crystal  system  theory  remark  result
amorphous InGaZnO4 bearing OH, reconstructed and then loaded with 0.9 HCl per square nanometre  recoil ejection of InCl from the surface, outward momentum normal to the surface imparted to the entire InCl moiety, attached via 5 In–O bonds with its In lying 1.94 Å beneath the topmost atom, 1.16 nm² simulation cell, 0 K  r²SCAN  not checked against measurements; a learned potential made the glass  frozen-atom removal energy (to take neutral InCl far away with every atom frozen) 8.14 eV
amorphous Al2O3 bearing OH, reconstructed and then loaded with 0.9 HF per square nanometre  recoil ejection of AlF(OH) from the surface, outward momentum normal to the surface imparted to the entire AlF(OH) moiety, attached via 2 Al–O bonds with its Al lying 2.05 Å beneath the topmost atom, 1.11 nm² simulation cell, 0 K  RPBE on r2SCAN geometries  not checked against measurements; a learned potential made the glass  frozen-atom removal energy (to take neutral AlF(OH) far away with every atom frozen) 7.03 eV
α-quartz SiO2(0001) with 9.7 geminal silanols per nm², 6.3 per nm² of which had OH swapped for Cl  recoil ejection of SiCl2 from the surface, outward momentum normal to the surface imparted to the entire SiCl2 moiety, attached via 2 Si–O bonds with its Si lying 3.86 Å beneath the topmost atom, 1.44 nm² simulation cell, 0 K  PBEsol on r2SCAN geometries  not checked against measurements  frozen-atom removal energy (to take neutral SiCl2 far away with every atom frozen) 10.18 eV
initially bare MgO(100), then modified (O replaced by 2 F: 11.4 per nm²)  recoil ejection of Mg from the surface, kick along the outward normal to the Mg atom, which has 5 Mg-F bonds to the surface and lies 0.45 Å below the highest atom, 1.41 nm² cell at 0 K  HSE06 on r2SCAN geometries  not checked against measurements  frozen-atom removal energy (to take neutral Mg far away with every atom frozen) 14.74 eV
rearranged form of bare monoclinic HfO2(001), then modified (added HCl: 5.7 per nm²)  recoil ejection of HfCl from the surface, kick along the outward normal to the group HfCl as a whole, which has 5 Hf-O and 1 Hf-Cl bonds to the surface and whose Hf lies 2.21 Å below the highest atom, 1.06 nm² cell at 0 K  HSE06 on r2SCAN geometries  not checked against measurements  frozen-atom removal energy (to take neutral HfCl far away with every atom frozen) 20.51 eV
pristine Cu(111) after an uptake of 4.6 S atoms nm⁻²  recoil ejection of S from the surface, momentum imparted along the outward normal to the topmost atom, S, held to the surface by 3 S-Cu bonds, 0.66 nm² surface cell at 0 K  r²SCAN  this method missed its lab check on differences between elements' cohesive energies  frozen-atom removal energy (to take neutral S far away with every atom frozen) 4.54 eV
fluorinated bixbyite In2O3(111), with 10.1 F per nm²  recoil ejection of F from the surface, kick along the outward normal to the F atom, which has 1 F-In bond to the surface and is outermost, 1.78 nm² cell at 0 K  HSE06 on r2SCAN geometries  not checked against measurements  frozen-atom removal energy (to take neutral F far away with every atom frozen) 4.25 eV
Si0.5Ge0.5(100)-(2×1), with one H on each dimer atom, then modified (added O: 6.5 per nm²)  recoil ejection of SiO from the surface, kick along the outward normal to the group SiO as a whole with ligands that it shared with its neighbours, which has 1 Si-Ge, 2 Si-O and 1 O-Si bonds to the surface and whose Si lies 2.45 Å below the highest atom, 1.22 nm² cell at 0 K  HSE06 on r2SCAN geometries  not checked against measurements  frozen-atom removal energy (to take neutral SiO far away with every atom frozen) 12.85 eV
Si(111) with singly terminated top-layer atoms (5.2 per nm² carrying I instead of H, any others keeping H)  recoil ejection of I from the surface, PKA: outermost I with 1 I–Si bond to the surface, direction: outward normal, cell: 1.15 nm², temperature: 0 K  r2SCAN+rVV10 on r2SCAN geometries  the same calculation in r2SCAN missed its lab check on differences between elements' cohesive energies  frozen-atom removal energy (to take neutral I far away with every atom frozen) 2.98 eV
pristine Al(111) after an uptake of 3.6 F atoms nm⁻²  recoil ejection of AlF from the surface, kick along the outward surface normal applied to AlF as a unit, 3 Al-Al and 2 Al-F surface bonds, Al 1.57 Å beneath the topmost atom, 0.83 nm² supercell, T = 0 K  RPBE on r2SCAN geometries  the same calculation in r2SCAN missed its lab check on differences between elements' cohesive energies  frozen-atom removal energy (to take neutral AlF far away with every atom frozen) 2.83 eV
oxygen-modified β-Si3N4(10-10) (formerly bare, 2 N substituted by 3 O, 6.0 per nm²)  recoil ejection of SiO3 from the surface, collective kick of the SiO3 unit (shared ligands in) along the surface normal, outward, 1 Si–O and 3 O–Si bonds to the surface, Si at −2.42 Å relative to the highest atom, 1.32 nm² cell, 0 K  r2SCAN+rVV10 on r2SCAN geometries  not checked against measurements  frozen-atom removal energy (to take neutral SiO3 far away with every atom frozen) 21.39 eV
pristine Mo(110) after an uptake of 4.8 N atoms nm⁻²  recoil ejection of MoN from the surface, outward kick normal to the surface on all of MoN including shared ligands, 10 Mo-Mo, 1 Mo-N, 2 N-Mo bonds to the surface, Mo 0.94 Å below the highest atom, A = 0.84 nm², T = 0 K  PBEsol on r2SCAN geometries  the same calculation in r2SCAN missed its lab check on differences between elements' cohesive energies  frozen-atom removal energy (to take neutral MoN far away with every atom frozen) 12.66 eV
initially bare TiN(100), with N replaced by O at 1.4 per nm²  recoil ejection of O from the surface, O bonded to 5 Ti atoms of the slab and 0.14 Å lower than the highest atom, initial velocity along the outward normal, 0.71 nm² supercell, T = 0 K  PBEsol on r2SCAN geometries  not checked against measurements  frozen-atom removal energy (to take neutral O far away with every atom frozen) 8.30 eV
initially bare W(110), then modified (added O: 1.2 per nm²)  recoil ejection of W from the surface, kick along the outward normal to the W atom, which has 10 W-W and 1 W-O bonds to the surface and lies 1.16 Å below the highest atom, 0.85 nm² cell at 0 K  r2SCAN+rVV10 on r2SCAN geometries  the same calculation in r2SCAN missed its lab check on differences between elements' cohesive energies; the free atom's calculated spin isn't the real one's  frozen-atom removal energy (to take neutral W far away with every atom frozen) 10.71 eV
GaAs(110) with one OH on each top Ga and one H on each top As  recoil ejection of AsH from the surface, outward momentum normal to the surface imparted to the entire AsH moiety, attached via 3 As–Ga bonds with its As lying 2.08 Å beneath the topmost atom, 1.35 nm² simulation cell, 0 K  HSE06 on r2SCAN geometries  not checked against measurements  frozen-atom removal energy (to take neutral AsH far away with every atom frozen) 5.32 eV
initially bare diamond(100), with symmetric dimers (2×1), then modified (added F: 2.0 per nm²)  recoil ejection of F from the surface, PKA: outermost F with 1 F–C bond to the surface, direction: outward normal, cell: 1.01 nm², temperature: 0 K  r2SCAN+rVV10 on r2SCAN geometries  the same calculation in r2SCAN missed its lab check on differences between elements' cohesive energies  frozen-atom removal energy (to take neutral F far away with every atom frozen) 5.12 eV
a-Si2N2O with 1.7 NH2/nm², 3.4 OH/nm² and 3.4 NH/nm²  recoil ejection of O from the surface, O bonded to 2 Si atoms of the slab and 2.79 Å lower than the highest atom, initial velocity along the outward normal, 1.18 nm² supercell, T = 0 K  r²SCAN  not checked against measurements; a learned potential made the glass  frozen-atom removal energy (to take neutral O far away with every atom frozen) 9.54 eV